Computed values

compound, symmetry, case, theory, remark, isotropic component of the ¹⁷⁷Hf hyperfine tensor [MHz], b(¹⁷⁷Hf) in A∥ = a + 2b [MHz]
monoclinic HfO2, P21/c, "F on O's site next to interstitial F, charge +1, spin 1/2, on the O site with 3 Hf at a mean 2.08 Å, about C1 symmetry, nucleus: Hf with 7 O at 2.06 to 2.20 Å, 2.16 Å from the atom with the most spin", r²SCAN on HSE06 geometries, "a lower, rearranged state exists; the isotropic part lacks core polarization", -19.1, -0.77